First-principles data

SrMgPt in Pnma (geometry optimized at the r²SCAN level, axis convention b < a < c) was studied in r2SCAN meta-GGA, where its Fermi velocity averaged over the Fermi surface equals 6.72 ×10⁵ m/s.